Calculated properties

BSeF [P3m1, No. 156] / r2SCAN+D3(BJ) / lowest Γ-point phonon frequency excluding acoustic modes (imaginary reported as negative) 211.7 cm-1 / average κL at room temperature 16.13 W/(m K) / 300 K lattice thermal conductivity (LTC) transverse to the c axis 23.40 W/(m K) / mean phonon thermal conductivity κph at room temperature, excluding phonon-isotope scattering 16.57 W/(m K)
COSe [R3m, No. 160], at the lattice parameters of COS / rev-vdW-DF2 / lowest Γ-point phonon frequency excluding acoustic modes (imaginary reported as negative) 103.0 cm-1
Cr3Si-type Ti3Pt, strained +1.5% in shear between [001] and [110] / DFT-PBEsol / lowest Γ-point phonon frequency excluding acoustic modes (imaginary reported as negative) 116.5 cm-1
WRuAg2 [Ama2, No. 40] / DFT-PBEsol / lowest Γ-point phonon frequency excluding acoustic modes (imaginary reported as negative) 79.80 cm-1 / electron-phonon interaction constant lambda 0.392 / mean free path le of conduction electrons at room temperature 3.544 nm
ScNbCo4 [F-43m, No. 216], -1% isotropic strain within the (110) plane / DFT-PBEsol / lowest Γ-point phonon frequency excluding acoustic modes (imaginary reported as negative) 77.80 cm-1
MnAg2 [P4/nmm, No. 129] / DFT-PBEsol (remark: not the ground state) / lowest Γ-point phonon frequency excluding acoustic modes (imaginary reported as negative) 67.56 cm-1
Ca3GaO [Pm-3m], +1.6% biaxial strain in the (001) plane / DFT-r2SCAN (remark: doubtful) / lowest Γ-point phonon frequency excluding acoustic modes (imaginary reported as negative) 103.0 cm-1
CaRu2P2 [I4/mmm, No. 139] / BEEF-vdW / lowest Γ-point phonon frequency excluding acoustic modes (imaginary reported as negative) 152.2 cm-1
MgCd4Se2Te3 [R3m], at 2 GPa / PET-OMat-S (machine-learned potential) / lowest Γ-point phonon frequency excluding acoustic modes (imaginary reported as negative) 18.49 cm-1
YGaF6 [Fm-3m, No. 225], -1% isotropic strain within the (001) plane / DFT-PBEsol / lowest Γ-point phonon frequency excluding acoustic modes (imaginary reported as negative) -62.99 cm-1 / ε∞ (isotropic average) 2.075 / n∞ (orientational average) 1.440 / linear birefringence (e-ray index minus o-ray index) 0.002
GaAsO4 [Cmmm] / DFT-PBEsol / lowest Γ-point phonon frequency excluding acoustic modes (imaginary reported as negative) 125.7 cm-1
SrClBr [R-3m] / DFT-r2SCAN / lowest Γ-point phonon frequency excluding acoustic modes (imaginary reported as negative) 60.60 cm-1 / ε∞ (isotropic average) 2.931 / n∞ (orientational average) 1.712 / linear birefringence (e-ray index minus o-ray index) 0.000